Calculated properties

| formula | symmetry | system | theory | calculated band gap [eV] |
|---|---|---|---|---|
| PbSi2N4 | Cc | on the lattice of GeSi2N4 | PBE | 1.68 |